Crystal & Space group & System & Functional & Remark & Result & measured \\
\hline
rhombohedral PdCoOSe & No. 160 & - & PBE & without LO-TO splitting & maximum zone-center phonon frequency (no LO-TO splitting) 555 1/cm & - \\
rhombohedral BiSbI₆ & No. 146 & - & PBE+D3(BJ) & - & lowest Γ-point phonon frequency excluding acoustic modes (imaginary reported as negative) 36.92 1/cm & - \\
cubic SnTe & - & neutral lithium in an interstitial position (Liᵢ), 32-atom cell & PW91 & - & calculated ε(lowest unoccupied) − ε(highest occupied) 0.000 eV & - \\
cubic diamond (C) & - & substitutional silicon (SiC), 1 in 54 & SevenNet-l3i5 (machine-learned potential) & - & energy of substitution 5.0 eV & - \\
In2AlGaS6 & R3 & - & r²SCAN+D4 & - & average electron effective mass 0.14 m_e & - \\
monoclinic AuAlAsBr & No. 9 & - & PBEsol & - & formation energy per atom -0.4 eV atom⁻¹ & - \\
MgZn3S4 & P-43m & - & WC & - & energy relative to the composition-weighted average of ZnS and MgS in their F4̄3m forms 11.86 meV per atom & - \\
orthorhombic Al₃PAs₂ & No. 44 & - & PBEsol & - & calculated largest Eg near the Fermi energy 1.357 eV; calculated ε(lowest unoccupied) − ε(highest occupied) 1.357 eV & - \\
GaTe & - & isolated sheet & PBE & - & E_vac − E_CBM 3.9 eV & - \\
hexagonal WHfS₂Te₂ & No. 187 & neutral tellurium on the sulfur site (TeS), 24-atom cell & PBE & - & electronic density of states near the Fermi level (within about 0.4 eV) 0.427 states/eV per atom & - \\
orthorhombic FeCo₃Ni₄B₄ & No. 38 & - & LAK & - & calculated VBM–CBM gap 0.0 eV & - \\
monoclinic Ge₂BiSbTeSe₄ & No. 8 & - & PBEsol & - & V/N 27 Å³/atom & - \\
Pd3Pt3SiGe2 & Pm & - & r2SCAN & - & V/N 15 Å³/atom & - \\
orthorhombic ordered Ge₀.₇Sn₀.₁Si₀.₂ & No. 44 & - & PBEsol & - & formation energy per atom 0.0 eV atom⁻¹ & - \\
orthorhombic CuAlSnO₄ & No. 74 & neutral tin on the aluminum site (SnAl), 28-atom cell, from the pure elements & PBE & - & energy of formation 4.0 eV & - \\
La & - & (0001)-oriented slab, about 12 Å thick, with Y for the outermost La & PBEsol & - & work function Φ 3.4 eV & - \\
monoclinic Ge₂SiN₄ & No. 9 & neutral nitrogen vacancy (VN) (site 2 of 4), 28-atom cell, from the pure elements & PBEsol & - & energy of formation 3.5 eV & - \\
LiBaGaP2 & I-4m2 & (100) surface, 7.9 Å film & HSE06@PBE & - & calculated VBM–CBM gap 0.7 eV & - \\
ZnSe & - & - & HSE06@PBE & - & calculated VBM–CBM gap 2.4 eV & band gap = 2.6 eV (0 K) \\
orthorhombic Co₂C & No. 58 & - & LDA & - & electronic density of states near the Fermi level (within about 0.2 eV) 0.935 states/eV per atom & - \\
2H-ScCuO2 & P63/mmc & (11-20) surface, 6.4 Å film & HSEsol & - & calculated VBM–CBM gap 3.5 eV & bulk ScCuO2 (phase not stated): band gap = 3.5 eV \\
tetragonal InGa₂Sb₃ & No. 119 & - & PBEsol+D3(BJ) & doubtful: it includes the strain energy of another functional's geometry & formation energy per atom 0.0 eV atom⁻¹ & - \\
PdAu3 & - & (111) film, about 9 Å thick, with Fe for the outermost Au & PBEsol & - & electron spin polarization in an energy window around EF -48.40 %; maximum site-projected spin moment 2.966 μ_B & - \\
orthorhombic ordered Ge₀.₅Si₀.₅O₂ & No. 20 & (110) face, 10.0 Å film & PBE0@PBE & - & calculated VBM–CBM gap 6.5 eV & - \\